HSE06 hybrid DFT predicts that a Ti-on-Hf substitution neighboring a Ba-on-Hf substitution in m-HfO$_2$ (charge -3, spin 1/2, about C1 symmetry, nucleus: O with 3 Hf at 2.13 to 2.23 Å and 1 Ti at 2.24 Å, 2.24 Å from the atom with the most spin) has a ¹⁷O isotropic hyperfine coupling constant of -2.19 MHz, a uniaxial hyperfine constant b of the oxygen-17 nucleus (A∥ = a + 2b) of -1.97 MHz, a C$_Q$(¹⁷O) of -0.46 MHz, a η$_Q$ of 0.43, a N↑ − N↓ in the atom's Voronoi cell of 0.017 electrons and a p-orbital spin population in the atom's PAW sphere of 0.002 electrons.
r2SCAN on HSE06 geometries predicts that an Al-on-Zr substitution neighboring an Al-on-Hf substitution in ordered Hf$_{0.5}$Zr$_{0.5}$O$_2$ (Pc) (polar orthorhombic phase, Hf and Zr in alternate (001) planes, charge -1, spin 1/2, about C1 symmetry, nucleus: O with 2 Zr at 2.00 to 2.10 Å and 1 Hf at 2.03 Å, 2.83 Å from the atom with the most spin) (remark: this charge is never the stable one; in a test radical the isotropic part was over 25% off the all-electron value) has a ¹⁷O isotropic hyperfine coupling constant of -3.81 MHz and a uniaxial hyperfine constant b of the oxygen-17 nucleus (A∥ = a + 2b) of -3.48 MHz.
HSE06 hybrid DFT predicts that a Zr-on-Ga substitution neighboring a Li-on-Ga substitution in beta-Ga$_2$O$_3$ (charge +1, spin 1, on the Ga site with 4 O at a mean 1.84 Å and the Ga site with 6 O at a mean 2.00 Å, about C1 symmetry, nucleus: O with 1 Li at 1.95 Å and 2 Ga at 2.01 to 2.02 Å, with the most spin) has a ¹⁷O isotropic hyperfine coupling constant of -24.2 MHz, a uniaxial hyperfine constant b of the oxygen-17 nucleus (A∥ = a + 2b) of -67.2 MHz, a C$_Q$(¹⁷O) of -14.8 MHz, a η$_Q$ of 0.21, a N↑ − N↓ in the atom's Voronoi cell of 0.924 electrons and a s contribution to the site's PAW-sphere spin magnetisation of 0.013 electrons.
DD-PBE0 on HSE06 geometries predicts that Hf on Al's site next to a vacancy of O in α-Al2O3 (R-3c) (charge -2, spin 1/2, about C1 symmetry, nucleus: O with 4 Al at 1.86 to 2.03 Å, 3.39 Å from the atom with the most spin) has a ¹⁷O isotropic hyperfine coupling constant of -47.7 MHz, a uniaxial hyperfine constant b of the oxygen-17 nucleus (A∥ = a + 2b) of -4.86 MHz, a C$_Q$(¹⁷O) of 1.95 MHz and a N↑ − N↓ in the atom's Voronoi cell of 0.038 electrons.
HSE06 hybrid DFT gives a Co-on-Zr substitution in monoclinic ZrO$_2$ (charge -2, spin 3/2, about C1 symmetry, nucleus: O with 2 Zr at 1.99 to 2.07 Å and 1 Co at 2.10 Å, 2.1 Å from the atom with the most spin) a ¹⁷O isotropic hyperfine coupling constant of -12.6 MHz, a uniaxial hyperfine constant b of the oxygen-17 nucleus (A∥ = a + 2b) of -2.24 MHz, a C$_Q$(¹⁷O) of -1.34 MHz, a η$_Q$ of 0.37, a N↑ − N↓ in the atom's Voronoi cell of 0.029 electrons and a s contribution to the site's PAW-sphere spin magnetisation of 0.004 electrons.
PBEsol on HSE06 geometries gives a S-on-O substitution neighboring a Mg-on-Si substitution in alpha-quartz SiO$_2$ (charge +1, spin 1/2, about C1 symmetry, nucleus: O with 1 S at 1.59 Å and 1 Si at 1.72 Å, 1.59 Å from the atom with the most spin) (remark: this charge is never the stable one) a ¹⁷O isotropic hyperfine coupling constant of -7.35 MHz, a uniaxial hyperfine constant b of the oxygen-17 nucleus (A∥ = a + 2b) of -23.7 MHz, a C$_Q$(¹⁷O) of -9.67 MHz and a N↑ − N↓ in the atom's Voronoi cell of 0.136 electrons.
PBEsol on HSE06 geometries predicts that interstitial H neighboring a Mg-on-Ti substitution in tetragonal SrTiO$_3$ (charge 0, spin 1/2, about C1 symmetry, nucleus: O with 2 Ti at 1.95 to 1.98 Å and 3 Sr at 2.61 to 2.77 Å, 2.68 Å from the atom with the most spin) (remark: this charge is never the stable one; some of the distortion may be the host's own) has a ¹⁷O isotropic hyperfine coupling constant of -4.68 MHz, a uniaxial hyperfine constant b of the oxygen-17 nucleus (A∥ = a + 2b) of -11.3 MHz, a C$_Q$(¹⁷O) of -1.04 MHz and a N↑ − N↓ in the atom's Voronoi cell of 0.072 electrons.